Computed values

crystal & functional & interfacial energy γ [J/m²] \\
\hline
ZrGa2 on InAs(110) & r²SCAN & 0.76 \\
IrSi on AlP(001) & r²SCAN & 1.49 \\
PtAl2/O-terminated diamond(001) contact & r²SCAN & -2.68 \\
Ta2C/N-terminated diamond(111) contact & r²SCAN & 2.82 \\
Ti5Si3 on ZnSe(001) & r²SCAN & 0.39 \\
Ta3B4/InGaAs2(110) contact & r²SCAN & 1.94 \\
NbIr/α-Ga2O3(0001) contact & r²SCAN & 0.86 \\
ScB12/F-terminated diamond(001) contact & r²SCAN & -1.99 \\
VSi2/Si(001) contact, with interfacial Sr & r²SCAN & 1.42 \\
Zn/BAs(110) contact & r²SCAN & 1.01 \\
TaPt3/AlGaAs2(110) contact & r²SCAN & 0.93 \\
NbC/InAlAs2(001) contact & r²SCAN & 1.16 \\
PtSn2/Si(110) contact & r²SCAN & 0.66 \\
Ca2N/6H-SiC(000-1) contact & r²SCAN & 1.09 \\
Ru2Si/N-terminated diamond(001) contact & r²SCAN & 3.42 \\
Na on Ge(001) & r²SCAN & -0.10 \\
LaIr2/AlGaN2(0001) contact & r²SCAN & 1.73 \\
MgPd/β-Ga2O3(001) contact & r²SCAN & -1.48 \\
Au2Pb/ZnO(000-1) contact & r²SCAN & 0.80 \\
MgAg on 6H-SiC(000-1) & r²SCAN & 2.06 \\
C49-TiSi2/InP(110) contact & r²SCAN & 0.47 \\
YAu/GaN(0001) contact & r²SCAN & 1.00 \\
Nb3Ga2/CdTe(110) contact & r²SCAN & 1.19 \\
VPt3 on 6H-SiC(000-1) & r²SCAN & 0.74 \\